{"formula": "Cu3Au-type NaPb3", "case": "geometry optimized at the r²SCAN level", "xc": "r2SCAN", "average Fermi velocity [×10⁵ m/s]": 10.9}
{"formula": "LuRh", "sg": "Pm-3m", "case": "geometry optimized at the r²SCAN level", "xc": "LAK", "average Fermi velocity [×10⁵ m/s]": 8.05}
{"formula": "Li2CdGe", "sg": "Fm-3m", "case": "geometry optimized at the r²SCAN level", "xc": "PBEsol", "remark": "the lattice has imaginary phonons at 295 K in one or more functionals", "average Fermi velocity [×10⁵ m/s]": 9.93}
{"formula": "CaGa", "sg": "Cmcm", "case": "after r2SCAN structural relaxation, unit cell with a < c < b", "xc": "HSE06", "remark": "the lattice has imaginary phonons at 295 K in one or more functionals", "average Fermi velocity [×10⁵ m/s]": 7.80}
{"formula": "KNb4O6", "sg": "P4/mmm", "case": "geometry optimized at the r²SCAN level", "xc": "PBEsol", "average Fermi velocity [×10⁵ m/s]": 4.86}
{"formula": "Na2Li5Sn4", "sg": "R-3m", "case": "geometry optimized at the r²SCAN level", "xc": "PBEsol", "average Fermi velocity [×10⁵ m/s]": 5.88}
{"formula": "ZrNiP2", "sg": "P4/nmm", "case": "geometry optimized at the r²SCAN level", "xc": "r2SCAN", "average Fermi velocity [×10⁵ m/s]": 6.24}
{"formula": "A15 V3Co", "case": "geometry optimized at the r²SCAN level", "xc": "LAK", "average Fermi velocity [×10⁵ m/s]": 3.67}